harmonic transition-state theory on rev-vdW-DF2 gives the reaction O2* → 2 O* on Ir(111) precovered with 2.5 Me-amd per nm² (1.61 nm² cell, Me-amd: N,N'-dimethylacetamidinate) (remark: this method missed its lab check on clean surfaces' barriers; any barrier to entering the layer is left out) a log10 of the reactive sticking coefficient at 300 °C, neglecting site blocking by the layer of 0.0.